PBEsol ΔSCF on HSE06 geometries run on pseudomorphic Al0.25Ga0.75N on GaN(0001), Ga atom (bonded to 3 N at 1.86 to 1.87 Å; 2.4 Å from the defect's centre; 1.7 Å into the GaN from the interface at the N face (000-1) of GaN) at an N vacancy (charge +3; 0.9 Å into the GaN from the interface at the N face (000-1) of GaN) in a stack (remark: atoms' shifts narrowly missed their lab check; one small model of the interface; the alloy is an ordered stand-in; a final state kept from drawing electrons into an empty level) finished: Ga 2p core-level shift (CLS) referenced to the same atom in the defect-free cell = 1.68 eV, initial-state part of the defect-induced Ga 2p BE shift (same atom, with vs. without the defect) = 1.87 eV, final-state (screening) contribution to the Ga 2p binding energy shift relative to the same atom in the defect-free structure = -0.19 eV
HSE06 ΔSCF on r2SCAN geometries run on InGaZnO4 (amorphous, low density, 5.24 g/cm³), Ga atom (neighbours O at 1.81, 1.84, 1.87 and 1.90 Å; nearest metal Zn at 2.80 Å), pristine structure from quench run 1 (remark: not checked against measurements; a learned potential made the glass) finished: core-electron binding energy shift ΔCEBE of Ga 2p from the Ga mean in the defect-free film = 0.45 eV
HSE06 ΔSCF on r2SCAN geometries run on In-Ga-Zn oxide (amorphous, 1:1:4 metal atomic ratio), Ga atom (neighbours O at 1.83, 1.86, 1.87 and 1.90 Å; nearest metal In at 3.08 Å; 2.41 Å from the defect) at interstitial H (charge +1; as a hydroxyl; nearest metals Ga at 2.4 Å, Zn at 2.6 Å, In at 2.6 Å, Ga at 3.1 Å and Ga at 3.5 Å) (remark: not checked against measurements; a learned potential made the glass; without the cell's charged background, about 0.2 eV higher per unit of positive charge) finished: core-electron binding energy shift ΔCEBE of Ga 2p from the Ga mean in the defect-free film = 0.61 eV
HSE06 ΔSCF on r2SCAN geometries run on gallium mononitride, Cu interstitial defect, charge +1, atom: Ga with 4 N at 1.90 to 2.05 Å and 1 Cu at 2.37 Å, 2.4 Å from the defect (remark: such values missed their lab check, which had only other elements) finished: E_B(Ga 2p) − E_B(Ga 2p, perfect crystal) = 0.70 eV
HSE06 ΔSCF on r2SCAN geometries run on In-Ga-Zn oxide (amorphous, 5:1:6 metal atomic ratio), Ga atom (neighbours O at 1.84, 1.85 and 1.87 Å; H at 1.64 Å; nearest metal Zn at 3.01 Å; 1.64 Å from the defect) at an O vacancy holding two H (charge +2; as one H on metal and a hydroxyl; the missing O was bonded to 1 In, 1 Ga and 1 Zn; nearest metals Zn at 1.7 Å, Ga at 2.0 Å, In at 2.8 Å, Zn at 3.3 Å and Zn at 3.3 Å) (remark: not checked against measurements; a learned potential made the glass; without the cell's charged background, about 0.2 eV higher per unit of positive charge) finished: core-electron binding energy shift ΔCEBE of Ga 2p from the Ga mean in the defect-free film = 0.28 eV
LAK ΔSCF on r2SCAN geometries run on a-GaZnO (Ga:Zn = 5:1), Ga atom (neighbours O at 1.81, 1.82 and 1.84 Å; H at 1.56 Å; nearest metal Ga at 2.81 Å; 1.56 Å from the defect) at an O vacancy holding two H (charge +2; as one H on metal and a hydroxyl; the missing O was bonded to 3 Ga; nearest metals Ga at 1.8 Å, Ga at 1.9 Å, Ga at 2.2 Å, Ga at 3.4 Å and Ga at 3.7 Å) (remark: not checked against measurements; a learned potential made the glass; without the cell's charged background, about 0.2 eV higher per unit of positive charge) finished: core-electron binding energy shift ΔCEBE of Ga 2p from the Ga mean in the defect-free film = 0.43 eV
r2SCAN ΔSCF run on β-gallium sesquioxide, C incorporated on the O sublattice next to C incorporated on the O sublattice, charge +2, on the O site with 3 Ga at 1.84 to 1.94 Å, atom: Ga with 3 O at 1.80 to 1.85 Å and 1 C at 2.01 Å, 2.0 Å from the defect (remark: such values missed their lab check, which had only other elements) finished: Ga 2p binding energy shift with respect to the corresponding site in the pristine bulk = 1.01 eV, Ga 2p XPS chemical shift vs. the mean of all gallium sites in the defect-free crystal = 1.06 eV, initial-state contribution to the Ga 2p core-level shift relative to the same site in the perfect crystal = 1.24 eV, final-state relaxation contribution to the Ga 2p BE shift from the perfect-lattice value at the same site = -0.23 eV
HSE06 ΔSCF on r2SCAN geometries run on amorphous In-Ga-Zn oxide (In:Ga:Zn = 1:3:6), Ga atom (with a share of the trapped electrons; neighbours O at 1.82, 1.85 and 1.91 Å; nearest metal Zn at 2.59 Å; 1.65 Å from the defect) at an O vacancy (charge 0; the missing O was bonded to 2 Ga and 2 Zn; nearest metals Ga at 1.4 Å, Ga at 1.6 Å, Zn at 2.1 Å, Zn at 2.5 Å and Zn at 3.3 Å) (remark: not checked against measurements; a learned potential made the glass) finished: core-electron binding energy shift ΔCEBE of Ga 2p from the Ga mean in the defect-free film = -0.57 eV
HSE06 ΔSCF on r2SCAN geometries run on gallium monoarsenide, B incorporated on the Ga sublattice next to an As vacancy, charge +1, atom: Ga with 3 As at 2.50 to 2.62 Å and 1 Ga at 2.90 Å, 2.0 Å from the defect (remark: such values missed their lab check, which had only other elements; one k-point can split like atoms by about 0.3 eV) finished: E_B(Ga 2p) − E_B(Ga 2p, perfect crystal) = 0.03 eV
LAK ΔSCF on r2SCAN geometries run on amorphous In-Ga-Zn oxide (In:Ga:Zn = 1:1:2), metal with a share of the trapped electrons at an O vacancy (charge 0) (remark: not checked against measurements; a learned potential made the glass; some sites include a lasting rearrangement of the glass) finished: average Ga 2p chemical shift at 14 gallium sites from the mean gallium binding energy in the defect-free film = -0.37 eV, minimum Ga 2p core-level binding-energy shift over 14 Ga sites (relative to the Ga mean in the defect-free film) = -0.80 eV, highest gallium 2p binding-energy shift among the 14 sites occupied by gallium, with that element's mean in the defect-free film taken as zero = 0.11 eV, intersite spread in the chemical shift of the Ga 2p photoelectron binding energy (1σ, restricted to the 14 sites where that atom is Ga) = 0.27 eV
r2SCAN ΔSCF run on a-InGaO (In:Ga = 3:1), Ga atom (neighbours O at 1.81, 1.85, 1.86 and 1.86 Å; nearest metal Ga at 3.15 Å; 3.82 Å from the defect) at an O vacancy (charge +2; the missing O was bonded to 3 In and 1 Ga; nearest metals In at 2.4 Å, In at 2.4 Å, In at 2.7 Å, Ga at 3.0 Å and Ga at 3.5 Å) (remark: not checked against measurements; a learned potential made the glass; includes a lasting rearrangement of the glass; without the cell's charged background, about 0.2 eV higher per unit of positive charge) finished: core-electron binding energy shift ΔCEBE of Ga 2p from the Ga mean in the defect-free film = -0.62 eV
r2SCAN ΔSCF on HSE06 geometries run on SiO2 on polar-face GaN, Ga atom (bonded to 4 N at 1.95 Å; 5.9 Å into the GaN from the interface at the Ga face (0001) of GaN) in a stack (remark: atoms' shifts narrowly missed their lab check; one small model of the interface) finished: E_B − ⟨E_B⟩ for Ga 2p (average taken inside the GaN) = 0.00 eV